Calculated properties

- RbAlPH (space group P63mc), +3% biaxial strain in the (0001) plane, other dimensions held: PET-OMAD-S (machine-learned potential) E_strained − E_unstrained 12.89 meV per atom, mean in-plane stress σ_∥ (positive = tensile) 3.056 GPa
- Ga2AlBP4 (space group Amm2), -4.5% uniaxial strain along [010]: r²SCAN+D4 E_strained − E_unstrained 22.01 meV per atom, σ_uniaxial (tensile > 0) -8.888 GPa
- Cd2OTe (space group I-42d), +3% biaxial strain in the (001) plane: PET-OMat-S (machine-learned potential) E_strained − E_unstrained 3.588 meV per atom, mean in-plane stress σ_∥ (positive = tensile) 0.813 GPa
- GaAl3N4 (space group C2/m), -3% biaxial strain in the (001) plane, other dimensions held: PBEsol E_strained − E_unstrained 34.22 meV per atom, mean in-plane stress σ_∥ (positive = tensile) -22.70 GPa